Simulation summary

| crystal | symmetry | system | theory | remark | formation energy [eV/atom] | measured |
|---|---|---|---|---|---|---|
| Rb$_3$SbSeTe$_3$ | R3m, no. 160 | - | DFT (PBEsol) | - | -0.7 | - |
| GeO$_8$SiSr$_4$ | Cmmm, no. 65 | - | DFT-LDA | doubtful: it includes the strain energy of another functional's geometry | -3.0 | - |
| Cu$_2$O$_6$PbSr$_3$ | P$\bar{1}$, no. 2 | P-1 order with 39% unlike pairs | HSE06 hybrid DFT | - | -1.7 | - |
| RuAgCo | P3m1 | - | TM | doubtful: it includes the strain energy of another functional's geometry | 0.3 | - |
| Fe$_2$InSi | P4/mmm, no. 123 | - | HSE06 hybrid DFT | doubtful: the cell isn't fully relaxed | 0.2 | - |
| CoMnNbPt | Pmmm, no. 47 | - | DFT-LDA | - | -0.3 | - |
| 1T-manganese ditelluride | - | - | rev-vdW-DF2 | - | -0.2 | MnTe2 (Pa-3): formation enthalpy = -30 kcal/mol (298 K) |
| Zr4Cu3Ni5Sn4 | P-43m | - | PET-OMat-S (machine-learned potential) | - | -0.4 | - |
| CoFe$_6$ | R$\bar{3}$m, no. 166 | - | rVV10 | - | 0.0 | - |
| FSSm | P4/nmm, no. 129 | - | DFT (PBEsol) | - | -2.8 | - |
| C$_2$N$_2$TiW$_3$ | P3m1, no. 156 | - | AM05 | doubtful: it includes the strain energy of another functional's geometry | -0.5 | - |
| F$_6$LiPbRb | P312, no. 149 | - | MS2 | doubtful: it includes the strain energy of another functional's geometry | -2.4 | - |
| Cr$_2$N$_5$TiW$_2$ | P$\bar{6}$m2, no. 187 | P-6m2 order with 0% unlike pairs | PET-OMat-S (machine-learned potential) | - | -0.7 | - |
| Fe$_2$IrMn$_3$Si$_6$ | C2/m, no. 12 | - | r2SCAN+rVV10 | - | -0.3 | - |
| Ru2NiSn | P4/mmm | - | MACE-MPA-0 (machine-learned potential) | - | 0.1 | - |
| WTi2Ge2Si4 | C2/m | - | r2SCAN meta-GGA | - | -0.2 | - |
| CdSSe$_3$Zn$_3$ | Cm, no. 8 | - | DFT (PBEsol) | - | -0.7 | - |
| BiSbTe | Pnma, no. 62 | - | TPSS | doubtful: it includes the strain energy of another functional's geometry | -0.1 | - |
| TaSiC2 | Pmm2 | - | r2SCAN meta-GGA | - | 0.5 | - |
| Re$_3$Se$_2$Te$_4$ | P$\bar{6}$m2, no. 187 | - | HSE06 hybrid DFT | doubtful: it includes the strain energy of another functional's geometry | 0.1 | - |
| CInTi$_2$ | R3m, no. 160 | - | DFT (PBEsol) | - | -0.7 | - |
| Au$_3$CrPd$_4$ | I4/mmm, no. 139 | - | TM | - | -0.1 | - |
| Re$_4$SiTi$_3$ | Pmmm, no. 47 | - | HSE06 hybrid DFT | doubtful: it includes the strain energy of another functional's geometry | -0.5 | - |
| CsLaSeTe | R3m, no. 160 | - | RPA@r2SCAN | - | -1.8 | - |